DFT results

We ran OFR2 on Hf3TiN4 [Pmm2] (remark: doubtful: it includes the strain energy of another functional's geometry) and found that its formation energy from the elements is -1.92 eV atom⁻¹. When Hf3TaP [Pm-3m] is calculated with DFT-HSE06, the formation energy from the elements is -0.08 eV atom⁻¹. We ran DFT-PBEsol on In2Al3As4Sb [Cm] and found that its formation energy from the elements is -0.28 eV atom⁻¹. We ran DFT-HSE06 on HfNi2P2 [P-3m1] (remark: doubtful: it includes the strain energy of another functional's geometry) and found that its formation energy from the elements is -0.92 eV atom⁻¹. When In3Al2N2As3 [R3m] is calculated with OFR2, the formation energy from the elements is -0.20 eV atom⁻¹. When ScBi2S4Br [C2/m] is calculated with DFT-HSE06, the formation energy from the elements is -1.02 eV atom⁻¹. We ran DFT-r2SCAN on Pd2ZnAl [P4/mmm] and found that its formation energy from the elements is -0.76 eV atom⁻¹. When Cr3Si [Pm-3n] is calculated with r²SCAN+rVV10, the formation energy from the elements is -0.18 eV atom⁻¹. Experiment gives it a formation enthalpy of -30 kcal/mol (298 K). We ran MACE-MPA-0 (machine-learned potential) on Sr2AgMg [Amm2] and found that its formation energy from the elements is -0.17 eV atom⁻¹. We ran DFT-PBEsol on Hg4PbSe4Te [Imm2] and found that its formation energy from the elements is -0.17 eV atom⁻¹. We ran BLYP on SrSnP2O8 [P-3] and found that its formation energy from the elements is -2.35 eV atom⁻¹. We ran DFT-HSE06 on VW [P4/nmm] and found that its formation energy from the elements is -0.07 eV atom⁻¹. We ran RPA@PBEsol on CrRh [Pmma] (remark: doubtful: it includes the strain energy of another functional's geometry) and found that its formation energy from the elements is -0.13 eV atom⁻¹. When LuInN2 [I41/amd] is calculated with DFT-PBEsol, the formation energy from the elements is -0.88 eV atom⁻¹. When Cs3Li2I5 [Imm2] is calculated with PBEsol+D3(BJ) (remark: doubtful: it relaxed to a cell whose proportions differ from the given one's by over 8%), the formation energy from the elements is -1.90 eV atom⁻¹. We ran MS0 on Ag3AuSn2 [P-3m1] and found that its formation energy from the elements is 0.04 eV atom⁻¹. When CaZn5As4 [P-3m1] is calculated with DFT-PBEsol, the formation energy from the elements is -0.33 eV atom⁻¹. We ran TM on B2 CoGa and found that its formation energy from the elements is -0.38 eV atom⁻¹. As measured, it has a formation enthalpy of -71 kJ/mol, or -0.37 eV/atom (B2). We ran TM on YCu4Ga [Cmmm] (remark: doubtful: it includes the strain energy of another functional's geometry) and found that its formation energy from the elements is -0.31 eV atom⁻¹. When TiTaCu2 [P2/m] is calculated with DFT-PBEsol, the formation energy from the elements is 0.18 eV atom⁻¹. We ran SOGGA on AgZrZnSn [Pmmm] and found that its formation energy from the elements is -0.37 eV atom⁻¹. We ran DFT-HSE06 on Ca6SeTe2S3 [C2] and found that its formation energy from the elements is -2.09 eV atom⁻¹. We ran r²SCAN+SOC on AgCdAlS3 [Cm] and found that its formation energy from the elements is -0.86 eV atom⁻¹. We ran SevenNet-l3i5 (machine-learned potential) on BaMgS2 [Cmcm] and found that its formation energy from the elements is -1.74 eV atom⁻¹. When FeCoNi [I4mm] is calculated with MACE-MPA-0 (machine-learned potential), the formation energy from the elements is -0.01 eV atom⁻¹. We ran DFT-PBEsol on HgMg5S3Se3 [P3m1] and found that its formation energy from the elements is -1.11 eV atom⁻¹. When Hf5Zn [P-62m] is calculated with DFT-r2SCAN, the formation energy from the elements is 0.01 eV atom⁻¹. When Ag4In [I4/m] is calculated with SG4, the formation energy from the elements is -0.06 eV atom⁻¹. We ran MACE-MPA-0 (machine-learned potential) on SrMg4S2O3 [Cm] and found that its formation energy from the elements is -2.14 eV atom⁻¹. We ran DFT-HSE06 on WMoGa [I4mm] and found that its formation energy from the elements is 0.04 eV atom⁻¹. When Ca2AgAlS4 [I-42m] is calculated with DFT-PBEsol, the formation energy from the elements is -1.32 eV atom⁻¹. When CaZn3O4 [Amm2] is calculated with DFT-r2SCAN, the formation energy from the elements is -1.94 eV atom⁻¹.